| crystal | symmetry | system | functional | remark | result |
|---|---|---|---|---|---|
| ordered SrZr0.25Ti0.75O3 | Pmmm, orthorhombic | - | r2SCAN meta-GGA | - | m_h* (harmonic average over directions) 1.300 mₑ |
| Cd6Se5Te | Cm, monoclinic | (100) biaxial strain, ε = +1.6% | DFT (PBEsol) | - | m_h* (harmonic average over directions) 0.193 mₑ |
| MoSSe | P3m1, trigonal | (0001) biaxial strain, ε = +0.5% | GFN1-xTB (tight binding) | doubtful: it relaxed to a cell whose proportions differ from the given one's by over 8% | E(ε) − E(0) 0.514 meV/atom; mean biaxial stress (tension positive) 0.834 GPa |
| Cd2ZnSeTe2 | P3m1, trigonal | - | HSE06 hybrid DFT | - | calculated minimum direct band gap 1.250 eV |
| La2YScO6 | Amm2, orthorhombic | - | HSE06 hybrid DFT | - | calculated minimum direct band gap 5.141 eV |
| ordered In0.2Ga0.8P0.6As0.4 | R3m, rhombohedral | - | PET-OMat-S (machine-learned potential) | - | volume per atom 23.1 Å³/atom |
| GeSc2SeTe3 | - | 2D sheet | PET-MAD-S 1.6 (machine-learned potential) | - | E_f -1.11 eV atom⁻¹ |
| CsKSiF6 | F-43m, cubic | uniaxially strained by +1.5% along [110] | DFT-LDA | - | calculated minimum direct band gap 6.871 eV |
| WTiSe4 | P-6m2, hexagonal | - | LAK | doubtful | density of electronic states g(E) within roughly 0.2 eV on either side of the Fermi level 0.161 states/eV per atom |
| Mo3TaS6Se2 | P3m1, trigonal | -4.5% (0001) biaxial strain, out-of-plane dimension fixed | PBE+D3(BJ) | - | calculated band gap 0.00 eV |
| YPbPTe | P4/mmm, tetragonal | - | DFT (PBE) | - | Voigt–Reuss–Hill shear modulus 34.36 GPa; VRH Young's modulus 86.29 GPa; elastic modulus C11 112.1 GPa; elastic modulus C12 56.28 GPa; elastic modulus C13 13.81 GPa; elastic modulus C33 138.2 GPa |
| Pb2ZrSnO6 | Amm2, orthorhombic | - | DFT (PBEsol) | - | E_f -1.99 eV atom⁻¹ |